Cu(111) (clean surface), reaction [C5H9O2]* + HfCp(NMe2)3 → NMe2* + [C5H9O2]Hf(C5H5)(NMe2)2* (HfCp(NMe2)3 = (cyclopentadienyl)tris(dimethylamido)hafnium) at a full inhibitor layer of pivalic acid (bound by tBuCOOH → C5H9O2* + ½ H2; 3.4 per nm²), 1.48 nm² cell by rev-vdW-DF2//r²SCAN+rVV10 (remark: not checked against measurements; a higher saddle may lie on the way; a surface atom is drawn up, over an unknown barrier; an unconfirmed saddle) -> transition-state energy (relative to the separated reactants) 2.01 eV, activation barrier (from the adsorbed state) 2.58 eV
amorphous SiBCN network in which 8% of the atoms are hydrogen (simulation cell Si₂₈B₂₄N₅₄C₈H₁₀), reaction Si-N + H2 → Si-H + H-N of one molecule with one Si-N bond, at one 1.75 Å bond picked as typical, with the attacked Si bonded to 4 N, and the leaving N to 1 B and 2 Si at angles of 109° and 129° to the bond by PBE0-D3(BJ) on r²SCAN+rVV10 geometries (remark: barely checked against measurements; the glass is a bond-switching model; this glass's gap and easiest reactions may be those of defects; probably about 0.2 eV too low, to judge by coupled cluster on molecules; the attacked bond doesn't fully break) -> transition-state energy (relative to the free gas and the empty glass) 2.83 eV, activation barrier (from the molecule's lowest state beside the bond) 2.59 eV
amorphous SiO₂ surface with an OH density of 4.1 nm⁻², reaction O-H* + HfCp(OMe)3 → O-Hf(C5H5)(OMe)2* + MeOH (HfCp(OMe)3 = (cyclopentadienyl)trimethoxohafnium) at a full inhibitor layer of acetic acid (bound by AcOH + OH* → C2H3O2* + H2O; 3.4 per nm²), 1.45 nm² cell by HSE06-D3(BJ)//r²SCAN+rVV10 (remark: not checked against measurements; one patch of a glass that a learned potential made; the slab has a lower form) -> transition-state energy (relative to the separated reactants) -0.16 eV, activation barrier (from the adsorbed state) 0.59 eV, shift of the transition-state energy by the inhibitor (inhibited less uninhibited surface, each at its best site) 1.01 eV, reaction energy (from the separated reactants to the adsorbed products) -0.34 eV, reaction energy (from the separated reactants to the separated products) -0.19 eV
W(110) (clean surface), reaction MoCp2H2 → MoH(C5H5)2* + H* (MoCp2H2 = bis(cyclopentadienyl)dihydridomolybdenum) at a full inhibitor layer of acetylacetone (enol) (bound by Hacac → C5H7O2* + ½ H2; 2.7 per nm²), 1.48 nm² cell by optB88-vdW//r²SCAN+rVV10 (remark: not checked against measurements; a higher saddle may lie on the way; from a constrained structure, not a true saddle; other bonds change too; the inhibitors move aside, over an unknown barrier; the top may be a constrained point on the way into the layer) -> transition-state energy (relative to the separated reactants) 2.39 eV, shift of the transition-state energy by the inhibitor (inhibited less uninhibited surface, each at its best site) 6.65 eV
Mo(110) (clean surface), reaction GaCl3 → GaCl2* + Cl* at a full inhibitor layer of butanethiol (bound by BuSH → C4H9S* + ½ H2; 5.9 per nm²), 1.54 nm² cell by r²SCAN+rVV10 (remark: not checked against measurements; other bonds change too; the inhibitors move aside, over an unknown barrier; the top may be a constrained point on the way into the layer) -> transition-state energy (relative to the separated reactants) 1.45 eV
Ru(0001) (clean surface), reaction HfCl4 → HfCl4* (between the inhibitors) at a full inhibitor layer of butanal (bound by butanal → C4H7O* + ½ H2; 3.8 per nm²), 1.57 nm² cell by r²SCAN+rVV10 (remark: not checked against measurements; the inhibitors move aside, over an unknown barrier; the top may be a constrained point on the way into the layer) -> transition-state energy (relative to the separated reactants) -0.30 eV, activation barrier (from the adsorbed state) 0.18 eV
hydroxylated m-ZrO₂(-111) with 4.5 × 10¹⁴ bridging OH/cm², reaction Ru(tmm)(CO)3 → Ru(tmm)(CO)2* + CO (Ru(tmm)(CO)3 = tricarbonyl(trimethylenemethane)ruthenium) at a full inhibitor layer of butanal (bound by butanal + H* → C4H9O*; 3.0 per nm²), less one molecule per cell,, 1.33 nm² cell by rev-vdW-DF2//r²SCAN+rVV10 (remark: not checked against measurements) -> transition-state energy (relative to the separated reactants) 1.08 eV, activation barrier (from the adsorbed state) 1.86 eV, shift of the transition-state energy by the inhibitor (inhibited less uninhibited surface, each at its best site) 0.15 eV, reaction energy (from the separated reactants to the adsorbed products) 0.94 eV, reaction energy (from the separated reactants to the separated products) 0.87 eV
a-Zn₂SiO₄, reaction Si-O + H2O → Si-OH + H-O of one molecule with one Si-O bond, at one 1.6 Å bond picked for a low transition state, with the attacked Si bonded to 4 O, and the leaving O to 1 Si and 1 Zn at an angle of 109° to the bond by r²SCAN on r²SCAN+rVV10 geometries (remark: barely checked against measurements; a learned potential made the glass; other bonds change too; probably about 0.2 eV too low, to judge by coupled cluster on molecules; the search is unsure in glasses with a metal; the highest of 2 saddles) -> transition-state energy (relative to the free gas and the empty glass) -0.04 eV